Computed values

the Pd5Zn2Si(100) surface (Pbam) (film 5.4 angstroms in thickness) was studied in HSE06, where its computed band gap equals 0.00 eV.
Within OFR2, CrMoRu6Al4 (Amm2) is found to have a heat of formation of -0.49 eV atom⁻¹.
A neutral Se-on-Hg antisite defect (SeHg) (site 5 of 6) in Hg6ZnSe3Te4 (Cm) (42 atoms per supercell, pure elements as reference) was studied in MS-PBEl (remark: doubtful: it includes the strain energy of another functional's geometry), where its formation energy E_f equals 1.44 eV.
Mg2Co2Ge (P4/mbm) was studied in PBEsol+DMFT, where its largest persistent d-electron local moment in the paramagnet equals 0.200 μB and its largest instantaneous d-electron local moment equals 1.344 μB.
Within BLYP, W-site Ti (TiW) in WMn4Ru (F-43m) (1 in every 4 substituted) (remark: doubtful: it includes the strain energy of another functional's geometry) is found to have a substitution energy E_sub of -0.63 eV.
the Ag4Al7(001) surface (C2/m) (film 6.6 angstroms in thickness) was studied in PBEsol, where its vacuum work function equals 4.13 eV.
Within WC, Ag5Cu3 (I4mm) (remark: doubtful: it includes the strain energy of another functional's geometry) is found to have a heat of formation of 0.09 eV atom⁻¹.
Within r2SCAN+D3(BJ), Zn-site Cu (CuZn) (5-fold site) in Sr2ScPt4Zn3 (C222) (1 in every 9 substituted) (remark: doubtful: it includes the strain energy of another functional's geometry) is found to have a substitution energy E_sub of 0.79 eV.
Ga substituting for Al (site 1 of 2) in Co2NiCuAl4 (Amm2) (1 in 16) was studied in HSE06, where its substitution energy E_sub equals 0.61 eV.
Within HSE06, the (100) surface of CoAl3 (P42/mnm) (15.5 Å film) is found to have a computed band gap of 0.00 eV.
The (110) surface of PtAuAg2 (Pmm2) (4.6 Å film) was studied in PBEsol, where its density of states within about 0.2 eV of the Fermi energy equals 0.506 states/eV per atom.
Within r2SCAN, W2Ru3Ni (P1) is found to have a density of states within about 0.4 eV of the Fermi energy of 1.017 states/eV per atom.